First-principles data

Q: What does r²SCAN+rVV10 give for F₂ adsorbed on single-layer MoS₂ without a substrate (intact molecule, surface coverage 0.72 nm^-2) (remark: at best metastable, as a reacted form is lower in r2SCAN+rVV10)?
A: The smallest interatomic distance between non-bonded adsorbate F and surface S atoms is 3.33 angstrom and the largest change in F–F bond distance upon adsorption is 0.004 angstrom.